When *CH3CH2OH → *CH3CHOH + *H on Mo(110) predosed with chlorine to 8.9 atoms nm⁻² (1.12 nm² surface supercell) is calculated with harmonic transition-state theory on optB88-vdW//rev-vdW-DF2 (remark: the same calculation in rev-vdW-DF2 missed its lab check on clean surfaces' barriers; the layer rearranges into a higher form than its reference, and a lower one may exist; only an estimate, as no saddle converged), the base-10 logarithm of the forward reaction rate constant in s⁻¹ at 200 °C is -3.7, the base-10 logarithm of the forward reaction rate constant in s⁻¹ at 300 °C is -1.3, the base-10 logarithm of the forward reaction rate constant in s⁻¹ at 400 °C is 0.4 and the log10 of the reactive sticking coefficient at 300 °C, neglecting site blocking by the layer is -14.0. When polar Pca2₁ ZrO2 with cation-site fractions of 6.25% Sr and 12.5% Nb (zero stress, single Zr26Nb4Sr2O64 SQS, homogeneous polarization switching via Pbcm, O ions crossing the cation planes) is calculated with r2SCAN+rVV10, the average volume per cation in the transition-state structure is 33.65 Å³ and the computed energy gap (at the transition state) is 3.0 eV. We ran LAK on r2SCAN geometries on an O atom (bonded to 4 Zn; 2.61 Å from the defect) at an O vacancy with one H 2.3 Å away (charge +1; as H on metal; the missing O was bonded to 1 In, 1 Ga and 2 Zn; the metals nearest to the vacant site are Ga at 2.0 Å, Zn at 2.2 Å, Zn at 2.4 Å, In at 3.0 Å and Ga at 3.1 Å) in amorphous InGaZnO4 (remark: such values missed their lab check; a learned potential made the glass; the sign means little, as η is near 1) and found that its ¹⁷O quadrupolar coupling constant C_Q is 1.48 MHz. When gold on the gallium site in wurtzite gallium mononitride (charge 0, spin 1, about Cs symmetry, nucleus: N with 3 Ga at 1.93 to 1.95 Å and 1 Au at 2.20 Å, 2.2 Å from the atom with the most spin, mean of 2 alike) is calculated with r2SCAN on HSE06 geometries (remark: the ground state is unsure), the CQ(¹⁴N) is 2.47 MHz and the local spin population from Voronoi analysis is 0.391 electrons. We ran r2SCAN with semicore states on an O atom (bonded to 1 In and 3 Zn at 1.93 to 2.15 Å) in amorphous In-Zn oxide (In:Zn = 1:1) (defect-free, quenched sample 6) (remark: such values missed their lab check; a learned potential made the glass) and found that its ¹⁷O quadrupolar coupling constant C_Q is 1.61 MHz. When N-site-doped GaN (P63mc, [Sn]/([Sn]+[N]) = 2.78%, N_Sn = 1.2×10²¹ cm⁻³) (neutral dopants in a periodic supercell, undoped r2SCAN lattice parameters, without SOC) is calculated with LAK on r2SCAN geometries (remark: not checked against measurements), the doping-induced valence-band-edge shift ΔEv for the lowest split component (majority spin) is -0.119 eV, the spectral weight of the lowest level of the split valence band edge (majority spin) is 79 %, the ΔE_VBM (doped − undoped, 2nd-lowest sublevel, maj. spin) is 1.636 eV and the spectral weight of the second-lowest majority-spin level derived from the valence-band edge is 11 %. We ran r2SCAN+rVV10 on rescaled r2SCAN geometries on an oxygen interstitial in tungsten mononitride (WN) [Pm-3m, #221] (O pushes one N aside and takes its lattice position, H2O/H2 atmosphere at 1 bar of each gas, barring compound formation) (remark: not checked against measurements; the lowest interstitial has a host atom off its site, which may take a high barrier to reach; in the undisturbed crystal it would dissolve less, bind to vacancies much more strongly and perhaps move faster) and found that its log10 of the oxygen solubility (atoms per host atom) at 100 °C is -2.3 and its log10 of the oxygen solubility (atoms per host atom) at 400 °C is -2.1. When gaseous InCl(hmds) (name: (bis(trimethylsilyl)amido)chloroindium) is calculated with ωB97M-V//ωB97X-D3(BJ) (remark: not checked against measurements), the adiabatic ionization potential is 6.62 eV.